Calculated properties

missing O atom near the interface of amorphous La2O3 with amorphous HfO2, 4.9 Å from interface 1 in a-La2O3, coordinated by 4 La / r²SCAN (remark: one site in one model; one charge is only metastable; the glass itself may hold the carrier; the same calculation in HSE06 missed its lab check) / E(-1/-2) − EV, with EV of amorphous La2O3: 3.82 eV
H_i near the a-La2O3/a-SiO2 interface, z = 5.5 Å into a-La2O3 (z = 0 at interface 1), bonding neighbors: q = +2, 1 La + 1 O, and q = -1, 4 La / HSE06 (remark: one site in one model; includes a wider rearrangement of the stack; not converged with the cell's size; its depth differs with its charge; this method missed its lab check) / E(+1/-1) − EV, with EV of amorphous La2O3: 3.31 eV / CTL (+1/-1) depth below the a-La2O3 CBM: 1.41 eV / E(+1/-1) − EV, with EV of amorphous SiO2: 5.46 eV / CTL (+1/-1) depth below the a-SiO2 CBM: 2.01 eV